V2Co3Ni3 in Pmmm; PET-OMat-S (machine-learned potential) (remark: without LO-TO splitting); highest-frequency Γ mode without LO–TO splitting 274 1/cm
Ag2CdSiSe4 in I-42m; DFT (PBEsol) (remark: without LO-TO splitting); highest-frequency Γ mode without LO–TO splitting 400 1/cm
C6H16Al2Cl4N2 in P-1, P = 0.5 GPa; r²SCAN+D3(BJ) (remark: without LO-TO splitting); highest-frequency Γ mode without LO–TO splitting 3143 1/cm
Co4Pd3Ni2 in C2/m; DFT (PBEsol) (remark: without LO-TO splitting); highest-frequency Γ mode without LO–TO splitting 262 1/cm
CoAgCu2 in Pmm2; EAM (force field) (remark: without LO-TO splitting); highest-frequency Γ mode without LO–TO splitting 256 1/cm
FeNi4 in I4/m; r2SCAN meta-GGA (remark: without LO-TO splitting); highest-frequency Γ mode without LO–TO splitting 266 1/cm
MnFe2PtNi4 in P4/mmm; DFT-LDA (remark: without LO-TO splitting); highest-frequency Γ mode without LO–TO splitting 285 1/cm
UCo4Pb in F-43m; PET-OMat-S (machine-learned potential) (remark: without LO-TO splitting); highest-frequency Γ mode without LO–TO splitting 290 1/cm
Co6Al2BC in R-3m; PET-OMat-S (machine-learned potential) (remark: without LO-TO splitting); highest-frequency Γ mode without LO–TO splitting 793 1/cm
AlNb2Mo in Fm-3m; DFT-LDA (remark: without LO-TO splitting); highest-frequency Γ mode without LO–TO splitting 324 1/cm
A15 V3Sn in Pm-3n; DFT-LDA (remark: without LO-TO splitting); highest-frequency Γ mode without LO–TO splitting 269 1/cm
Rb2Al2As2O in C2/m; DFT (PBEsol) (remark: without LO-TO splitting); highest-frequency Γ mode without LO–TO splitting 812 1/cm
Ba2N in R-3m; vdW-DF3-opt2 (remark: without LO-TO splitting); highest-frequency Γ mode without LO–TO splitting 323 1/cm
ordered Hf0.5Zr0.5 in P-6m2, +3% biaxial strain in (0001), no Poisson relaxation; DFT-LDA (remark: without LO-TO splitting); highest-frequency Γ mode without LO–TO splitting 128 1/cm
Y3P2Bi in P-3m1; PET-OMat-S (machine-learned potential) (remark: without LO-TO splitting); highest-frequency Γ mode without LO–TO splitting 293 1/cm
La2OSeF2 in R-3m; SevenNet-0 (machine-learned potential) (remark: without LO-TO splitting); highest-frequency Γ mode without LO–TO splitting 462 1/cm
TiIrGe in P-62m; MACE-MPA-0 (machine-learned potential) (remark: without LO-TO splitting); highest-frequency Γ mode without LO–TO splitting 257 1/cm
Pd2AuIn in P4/mmm; HSE06 hybrid DFT (remark: without LO-TO splitting); highest-frequency Γ mode without LO–TO splitting 179 1/cm
Mn2Au4Pd3 in C2/m; PET-OMat-S (machine-learned potential) (remark: not the ground state; without LO-TO splitting); highest-frequency Γ mode without LO–TO splitting 175 1/cm
Mo3Ir2NiSi3 in P3m1; DFT (PBEsol) (remark: without LO-TO splitting); highest-frequency Γ mode without LO–TO splitting 360 1/cm
V6WSi in Pm-3; DFT (PBEsol) (remark: without LO-TO splitting); highest-frequency Γ mode without LO–TO splitting 325 1/cm
ZrTa3Ga2 in Fmm2; PET-OMAD-S (machine-learned potential) (remark: without LO-TO splitting); highest-frequency Γ mode without LO–TO splitting 282 1/cm
TaV3Co4Si4 in Pm; PET-OMat-S (machine-learned potential) (remark: without LO-TO splitting); highest-frequency Γ mode without LO–TO splitting 455 1/cm
ZrPd5Ag2 in I4/mmm; MACE-MPA-0 (machine-learned potential) (remark: without LO-TO splitting); highest-frequency Γ mode without LO–TO splitting 183 1/cm